First-principles data

Compound; Space group; Case; Theory; Remark; ω_max(Γ) [cm⁻¹]
Cd1 Mg5 O8 Zn2; P4/mmm, no. 123; at 10 GPa; GGA-PBEsol; without LO-TO splitting; 679